DFT results

the sodium gold titanium sulfide NaAu3TiS4 (#215) was studied in PBEsol (remark: doubtful), where its ε_∞ (isotropic average) equals 8.325 and its mean long-wavelength refractive index equals 2.885.
Within HSE06, Sc2SbBi (#194) is found to have a density of states within about 0.2 eV of the Fermi energy of 0.143 states/eV per atom, an arithmetic mean of the Voigt and Reuss shear moduli of 40.67 GPa, a Young's modulus E in the Hill approximation of 101.8 GPa, a c11 of 109.5 GPa, a c12 of 42.03 GPa and a c13 of 49.02 GPa.
Within r2SCAN-L, the palladium nickel germanide PdNiGe (#129) is found to have an E_f of -0.4 eV per atom.
Within r2SCAN, BeZn2S3 (Imm2) (at 3 GPa) is found to have a largest Be–ligand distance in the first coordination shell of 2.142 Å and a relative change in volume ΔV/V_0 of -3.279 %.
Within PET-MAD-S 1.6 (machine-learned potential), the scandium indium sulfide Sc2In2S (#166) (-0.5% axial strain in the [11-20] direction) is found to have a volume per atom of 22 A^3/atom.
Within PET-OMAD-S (machine-learned potential), NaRbAu2 (P4/mmm) is found to have a compression modulus of 22 GPa.
Within r2SCAN, Li2ZnGeTe4 (I-4) is found to have a hole effective mass (harmonic mean over directions) of 0.356 m_0.
hexagonal Pd2Ge was studied in HSE06 (remark: doubtful: it includes the strain energy of another functional's geometry), where its E_f equals -0.7 eV per atom.
SnHg4Se2Te3 (#8) was studied in TASK, where its theoretical band-gap energy equals 0.0 eV.
Within optB86b-vdW, the palladium silver boride Pd6Ag2B (#225) is found to have a volume per atom of 15 A^3/atom.
Within LDA, Ag2ScGe (P4/mmm) (remark: without LO-TO splitting) is found to have a highest-frequency Γ mode without LO–TO splitting of 235 1/cm.
Within r2SCAN, intermetallic IrNi5 (#65) (-2.25% biaxial (010) strain at constant perpendicular cell length) (remark: doubtful: two programs disagree under PBEsol) is found to have a magnetic moment of 0.8 Bohr magnetons per atom.
LuInO2F2 (#7) was studied in HSE06, where its theoretical band-gap energy equals 3.7 eV.
Within PBEsol+SOC, Fe3O4 (Fd-3m) is found to have a maximum magnitude of the site-projected orbital moment of 0.089 μB.
RbKNb2O6 (R3m) was studied in M11-L (remark: doubtful), where its hole effective mass (harmonic mean over directions) equals 1.839 m_0.
silver aluminium sulfide (AgAlS2) (#156) ((0001) in-plane biaxial strain of -3%) was studied in r2SCAN (remark: without LO-TO splitting), where its highest-frequency Γ mode without LO–TO splitting equals 474 1/cm.